| Crystal | Space group | Case | Functional | Remark | Result |
|---|---|---|---|---|---|
| the gas-phase dissociative ionization e⁻ + GeMe3Br → GeMe3 + Br⁺ + 2 e⁻ | - | - | PBE0-D3(BJ)//ωB97X-D3(BJ) | not checked against measurements | thermodynamic threshold energy at 0 K 15.62 eV |
| slab model of the antipolar orthorhombic Pbca ZrO2 (010) surface (free-standing, 4 cation layers) | - | Miller indices referred to a 10.1 × 5.3 × 5.1 Å cell, clean surface | r2SCAN+rVV10 | not checked against measurements; rough | triplet–singlet energy difference (positive when the singlet is lower) 4.1 eV |
| amorphous InGaZnO4 | - | O atom (bonded to 2 In, 1 Ga and 1 Zn; 2.76 Å from the defect) at interstitial H (charge -1; as H on metal; nearest metals Ga at 1.6 Å, Zn at 1.7 Å, In at 2.9 Å, Zn at 3.0 Å and Zn at 3.5 Å) | r2SCAN | such values missed their lab check; a learned potential made the glass; usually not the lowest form at this charge; includes a lasting rearrangement of the glass; the sign means little, as η is near 1 | oxygen-17 quadrupolar coupling C_Q 2.76 MHz; quadrupolar asymmetry parameter ηQ 0.98 |
| amorphous In-Ga-Zn-O (In:Ga:Zn = 1:1:2) | - | In atom (neighbours O at 2.03, 2.05 and 2.05 Å; H at 1.81 Å; nearest metal Zn at 3.10 Å; 1.81 Å from the defect) at an O vacancy holding one H (charge +1; as H on metal; the missing O was bonded to 1 In, 1 Ga and 2 Zn; nearest metals In at 2.0 Å, Zn at 2.3 Å, Zn at 2.4 Å, Ga at 2.7 Å and Zn at 3.5 Å) | HSE06 on r2SCAN geometries | such values missed their lab check, which had only other elements; a learned potential made the glass; includes a lasting rearrangement of the glass | indium-115 quadrupolar coupling C_Q 128 MHz; quadrupolar asymmetry parameter ηQ 0.85 |
| GaAs | - | lanthanum at the gallium position, charge state 0, optimized geometry with off-center La, 1E20 defects/cc | r2SCAN + T-matrix and Boltzmann transport | this method missed its lab check; rough, as an atom is too loosely held to be harmonic | LTC at 300 K with the defect modelled solely by its mass difference ΔM 32.1 W/(m K); lattice thermal conductivity at 300 K with defect scattering from force-constant changes only 17.9 W/(m K) |
| Cl replacing O in amorphous HfO2 between platinum (111) electrodes | - | N = 9.9×10¹³ cm⁻², 2.1 Å from the electrode's outermost plane at interface 1, site with 2 Hf and 1 Pt bonds | r2SCAN | one site in one model; includes another atom's leaving its site; includes a wider rearrangement of the stack; another form of the defect shifts it differently; only its sign was checked against measurements | electron injection barrier shift (positive = EWF increase) -0.43 eV |
| gas-phase dissociation tBuBr → CH3CBr(CH2)CH3 + H | - | parent molecule: tert-butyl bromide | B2GP-PLYP-D3(BJ)//ωB97X-D3(BJ) | not checked against measurements | bond strength (BDE, 0 K) 4.14 eV |
| bare (001) surface of monoclinic HfO2 | - | etch step *OH + *OH → *O + H2O(g) (H2O forming from OH and a neighbouring OH; once the site has reacted with 2 HBr), A = 1.06 nm² per surface cell | ωB97M-V//r2SCAN+rVV10 | not checked against measurements; the initial surface may have a lower form; the product is barely a minimum; the surface is metastable, as it has a lower form | energy change of the surface reaction up to the adsorbed products, without desorption 1.48 eV |
| an O vacancy with added N near the interface of amorphous HfO2 on amorphous InGaZn4O7 | - | 2.7 Å into the amorphous InGaZn4O7 from interface 1 | r2SCAN | one site in one model; includes a wider rearrangement of the stack; a lower structure may be missing; not checked against measurements | reaction energy of passivation with N2 as the atomic reservoir, EF at midgap of amorphous InGaZn4O7 (negative if exothermic) 2.71 eV; passivation reaction energy with NH3 as source and 3/2 H2 as by-product, EF at mid-gap of amorphous InGaZn4O7 (negative if exothermic) 3.70 eV |
| the reaction CHNH2* → NH2* + CH* on Ni(111) | - | - | rev-vdW-DF2 | this method missed its lab check | energy barrier for the surface reaction from the adsorbed initial state 0.83 eV |
| GaP | #216 | interstitial H at the antiphase boundary on (110), after a lateral shift from the ideal structure, charge state +1 | r2SCAN (VASP) | - | net atomic charge of H from Bader analysis, lowest-energy site in the fault -0.4 e; minimum H–Ga separation for the most stable site within the fault 1.642 Å; QTAIM charge of H at a site remote from the fault -0.5 e; minimum H–P distance far from the fault plane 1.421 Å |
| amorphous Al2O3 surface with an OH density of 7.2 nm⁻² | - | MoO2Cl2 adsorbed on a full inhibitor layer of pyridine (bound by pyridine → pyridine*; 0.9 per nm²), slab cell with a surface area of 1.11 nm² | transition-state theory on HSE06-D3(BJ)//r2SCAN+rVV10 | not checked against measurements; one patch of a glass that a learned potential made; the slab has a lower form; with estimated vibrations | activation energy for molecular desorption from the Arrhenius equation at 400 °C 1.76 eV; log10 of the rate constant for non-dissociative desorption in s⁻¹ at 250 °C 0.3; log10 of the rate constant for non-dissociative desorption in s⁻¹ at 400 °C 4.1; log10 of the rate constant for non-dissociative desorption in s⁻¹ at 550 °C 6.5 |